Computed values

When RuGe₄P₄ (#1) is calculated with r2SCAN, the conduction-band effective mass is 0.30 m_0.

When Sr₃Ce₂ThN₆ (#12) is calculated with r2SCAN, the electron effective mass mn* (density of states) is 16 m_0, the effective conduction band density of states (300 K) is 1.6e+21 cm^-3, the energy difference between the first and second conduction bands is 0.00 eV, the hole effective mass is 1.2 m_0, the valence-band density-of-states effective mass is 3.6 m_0 and the effective DOS Nv (T = 300 K) is 1.7e+20 cm^-3.

We ran r2SCAN on Mn₂Ni₃Pt₃ (#47) and found that its Bader partial charge averaged over Mn sites is 0.95 e, its Bader partial charge averaged over Ni sites is 0.12 e and its Bader partial charge averaged over Pt sites is -0.75 e.

When La₂Rh₄AuSn₃ (#115) is calculated with r2SCAN, the unscreened Drude plasma frequency ħω_p is 3.43 eV, the minimum unscreened plasma energy over polarizations is 2.37 eV, the lowest-energy plasmon is 12.13 eV, the plasmonic FOM (−Re ε/Im ε) at 633 nm is 0.11, the opaque-surface solar absorptance α_sol is 42 % and the visible light transmittance of a 10 nm film is 27 %.